DFT results

Y-site Re (Re_Y) in Al3 N4 Y1 (Cm, No. 8) (an ordered alloy, with the pure elements as reservoirs) was studied in hybrid DFT (HSE06) (remark: a hybrid suits this metal reservoir poorly; not checked against measurements), where its energy of formation for net charge 0 with the electron chemical potential at the VBM equals 4.53 eV and its energy of formation for net charge -2 with the electron chemical potential at the VBM equals 11.46 eV.

Zr-site Rh (Rh_Zr) in zircon (ZrSiO4) (in the growth that favours it most, with chemical potentials relative to the elements of -0.32 eV for Rh and -8.92 eV for Zr) was studied in r2SCAN with HSE06 band edges (remark: the defect may not keep this charge in a larger cell; not checked against measurements), where its energy of formation for net charge +3 with the electron chemical potential at the VBM equals 1.95 eV.

Cd on Al's site in Al4Sb3As (P-43m) (an ordered alloy, in the growth that favours it most, with chemical potentials relative to the elements of 0 eV for Cd and -0.32 eV for Al) was studied in r2SCAN+rVV10 with HSE06 band edges (remark: the defect may not keep this charge in a larger cell; not checked against measurements), where its energy of formation for net charge +1 with the electron chemical potential at the VBM equals 1.71 eV.

Within r2SCAN with HSE06 band edges, an Au interstitial (Au_i) in cubic boron nitride (in the growth that favours it most, with chemical potentials relative to the elements of 0 eV for Au) (remark: a lower state may be missing; not converged with the cell's size; the guest may have taken a host atom's site; not checked against measurements) is found to have an energy of formation for net charge +1 with the electron chemical potential at the VBM of 17.89 eV, an energy of formation for net charge -1 with the electron chemical potential at the VBM of 24.05 eV and a defect formation energy E^f for a mid-gap Fermi level of 20.79 eV.